r2SCAN-D4/SMD//B3LYP-D4 predicts that the aqueous reaction SiF2(NH2)(NHSiH3) + H2O2 → SiH3(NH2) + SiF2(NH2)(OOH) (undissociated molecules at 1 mol/L in pure water, no explicit solvent) (remark: checked against only a few measurements) has a Gibbs free energy of reaction at 25 °C of -9.2 kJ/mol.
DLPNO-CCSD(T)/CBS//B3LYP-D4 plus ωB97M-V/SMD solvation gives the aqueous reaction NH2OH + SiH3(GeH3) → GeH2(ONH2)(SiH3) + H2 (undissociated molecules at 1 mol/L in pure water, no explicit solvent) (remark: checked against only a few measurements) a Gibbs free energy of reaction at 25 °C of 14.9 kJ/mol.
LC-ωPBE-D3(BJ)/SMD//B3LYP-D4 predicts that the conversion of [SiH2(OH)(BH3)]⁻ and HOCl to [SiH2(OH)(OBH3)]⁻ and HCl in water (in pure water, 1 M undissociated molecules, continuum solvation only) (remark: checked against only a few measurements; continuum solvation is poor at so high a charge) has a Gibbs free energy of reaction at 25 °C of -388.1 kJ/mol.
r2SCAN-D4/SMD//B3LYP-D4 gives the aqueous reaction CH3C(O)OOH + H16GeSi9 (SMILES [SiH2]1[SiH]2[SiH2][SiH]3[SiH2][SiH]1[SiH2][SiH]([SiH2]2)[GeH2]3) → CH3COOH + H16GeOSi9 (SMILES [O]1[GeH2][SiH]2[SiH2][SiH]3[SiH2][SiH]1[SiH2][SiH]([SiH2]3)[SiH2]2) (in pure water, 1 M undissociated molecules, continuum solvation only) (remark: checked against only a few measurements) a Gibbs free energy of reaction at 25 °C of -377.8 kJ/mol.
r2SCAN-D4/SMD//B3LYP-D4 gives the aqueous reaction H15FSi10 (SMILES F[SiH]1[SiH]2[SiH2][SiH]3[SiH2][SiH]([SiH2]2)[SiH2][SiH]1[SiH2]3) + HOCl → HCl + H15FOSi10 (SMILES F[SiH]1O[SiH]2[SiH2][SiH]3[SiH2][SiH]([SiH2]2)[SiH2][SiH]1[SiH2]3) (in pure water, 1 M undissociated molecules, continuum solvation only) (remark: checked against only a few measurements) a Gibbs free energy of reaction at 25 °C of -408.0 kJ/mol.
LC-ωPBE-D3(BJ)/SMD//B3LYP-D4 predicts that the aqueous reaction with reactants HCl and Al(OH)2(AsH2)(H2O) and products AsH3 and AlCl(OH)2(H2O) (in pure water, 1 M undissociated molecules, continuum solvation only) (remark: checked against only a few measurements) has a Gibbs free energy of reaction at 25 °C of -117.4 kJ/mol.
ωB97M-V/C-PCM//B3LYP-D4 predicts that the aqueous reaction with reactants Si(OH)(NH2)3 and H2O2 and products NH3 and Si(OH)(NH2)2(OOH) (in pure water, 1 M undissociated molecules, continuum solvation only) (remark: checked against only a few measurements) has a Gibbs free energy of reaction at 25 °C of -36.9 kJ/mol.
PBE0-D3(BJ)/SMD//B3LYP-D4 predicts that the conversion of [SiF3(BH3)]⁻ and H2O to [BH4]⁻ and SiF3(OH) in water (in pure water, 1 M undissociated molecules, continuum solvation only) (remark: checked against only a few measurements) has a Gibbs free energy of reaction at 25 °C of -39.8 kJ/mol.
ωB97M-V/SMD//B3LYP-D4 predicts that the aqueous reaction with reactants SiF2(OH)(CH3) and H2O2 and products SiF2(OH)(OCH3) and H2O (in pure water, 1 M undissociated molecules, continuum solvation only) (remark: checked against only a few measurements) has a Gibbs free energy of reaction at 25 °C of -315.1 kJ/mol and a ΔE_rxn (electronic) of -331.2 kJ/mol.
LC-ωPBE-D3(BJ)/SMD//B3LYP-D4 gives the conversion of Al(OH)2(NHAlF2(H2O))(H2O) into AlF2(OOH)(H2O) and Al(OH)2(NH2)(H2O) by reaction with H2O2 in water (in pure water, 1 M undissociated molecules, continuum solvation only) (remark: checked against only a few measurements) a Gibbs free energy of reaction at 25 °C of -4.9 kJ/mol.
DLPNO-CCSD(T)/CBS//B3LYP-D4 plus ωB97M-V/SMD solvation predicts that the aqueous reaction HF + GeF2(OH)(OSiH3) → SiH3(OH) + GeF3(OH) (undissociated molecules at 1 mol/L in pure water, no explicit solvent) (remark: checked against only a few measurements; the continuum hydrates HF too weakly) has a Gibbs free energy of reaction at 25 °C of -6.9 kJ/mol.
DLPNO-CCSD(T)/CBS//B3LYP-D4 plus ωB97M-V/SMD solvation gives the conversion of Ga(OH)2(NHGaF2(H2O))(H2O) into Ga(OH)2(NH2)(H2O) and GaF2(OH)(H2O) by reaction with H2O in water (in pure water, 1 M undissociated molecules, continuum solvation only) (remark: checked against only a few measurements) a Gibbs free energy of reaction at 25 °C of -5.3 kJ/mol.